Simulation summary

Task: estimate the DFT-LDA result for rock-salt zirconium(II) oxide.
Answer: density of states N(E) averaged over approximately E_F ± 0.2 eV 0.472 states/eV per atom and average Fermi velocity 7.680 10⁵ m/s

Q: What does r²SCAN+rVV10 give for TiAlC2 (P4/mmm, tetragonal) (on the lattice of HfAlC2)?
A: The density of states N(E) averaged over approximately E_F ± 0.2 eV is 0.547 states/eV per atom and the average Fermi velocity is 4.396 10⁵ m/s.

Task: estimate the r2SCAN meta-GGA result for MoAlC (P4/nmm) (on the lattice of NbAlC).
Answer: density of states N(E) averaged over approximately E_F ± 0.2 eV 0.468 states/eV per atom, direction-averaged ω_p 6.080 eV, unscreened plasma energy in the basal plane 7.187 eV, bare c-axis plasma frequency ω_p,c 2.758 eV, ρ × λ (directional average) 8.864 10⁻¹⁶ Ω m² and bulk resistivity × MFP, basal plane 6.453 10⁻¹⁶ Ω m²

Q: What does DFT (PBEsol) give for cubic perovskite strontium ferrate(IV) (-1.5% biaxial strain in the (110) plane)?
A: The density of states N(E) averaged over approximately E_F ± 0.2 eV is 0.222 states/eV per atom, the spin polarization around the Fermi energy is -31.28 %, the largest local spin magnetic moment μ_spin is 2.689 Bohr magnetons, the energy difference ΔE with respect to the unstrained lattice is 5.855 meV per atom and the avg. in-plane stress (+ = tension) is -5.766 GPa.
Experimentally, unstrained SrFeO3 (perovskite, Pm-3m) has an ordered moment of 2.7 μB (for Fe, 77 K, helical spin structure).

Task: estimate the BEEF-vdW result for NaZr2AsTe2 (R-3m, rhombohedral).
Answer: density of states N(E) averaged over approximately E_F ± 0.2 eV 0.331 states/eV per atom

Q: What does HSE12 give for φ-AgIn2 (I4/mcm)?
A: The density of states N(E) averaged over approximately E_F ± 0.2 eV is 0.304 states/eV per atom.

Task: estimate the AM05 result for Mg3Pd2PtGa3 (P-62m, hexagonal) (remark: doubtful: it relaxed to a cell whose proportions differ from the given one's by over 8%).
Answer: density of states N(E) averaged over approximately E_F ± 0.2 eV 0.400 states/eV per atom

Task: estimate the r2SCAN meta-GGA result for VTaCB (P-6m2) (on the lattice of VTaCN).
Answer: density of states N(E) averaged over approximately E_F ± 0.2 eV 0.297 states/eV per atom, average Fermi velocity 4.854 10⁵ m/s, direction-averaged ω_p 4.193 eV, unscreened plasma energy in the basal plane 3.386 eV, bare c-axis plasma frequency ω_p,c 5.460 eV and ρ × λ (directional average) 14.66 10⁻¹⁶ Ω m²